[rVV10] NbSnPt2S8 in C2/m, point defect V(S) (q = 0) (site 3 of 4), 24-atom cell, from the pure elements: defect formation energy = 2.11 eV